{"formula": "K2MnCl6 (potassium hexachloromanganate(IV))", "sg": "Fm-3m", "xc": "r²SCAN+rVV10", "formation enthalpy [eV per atom]": -1.79}
{"formula": "Mg3PdPt2", "sg": "P4/mmm", "xc": "DFT-r2SCAN", "formation enthalpy [eV per atom]": -0.85}
{"formula": "BiCaNaS2Se", "sg": "Imm2", "xc": "r²SCAN+rVV10", "formation enthalpy [eV per atom]": -1.38}
{"formula": "Cd2Pt2Sr", "sg": "P4/mmm", "xc": "DFT-r2SCAN", "formation enthalpy [eV per atom]": -0.65}
{"formula": "Be2KPt2", "sg": "I4/mmm", "xc": "DFT-r2SCAN", "formation enthalpy [eV per atom]": -0.25}
{"formula": "BiO5TeY", "sg": "Cm", "xc": "DFT-r2SCAN", "formation enthalpy [eV per atom]": -2.08}
{"formula": "AlTi3Zn", "sg": "I4mm", "xc": "DFT-r2SCAN", "formation enthalpy [eV per atom]": -0.29}
{"formula": "OsB2 (osmium diboride)", "sg": "R-3m", "xc": "DFT-r2SCAN", "formation enthalpy [eV per atom]": -0.14}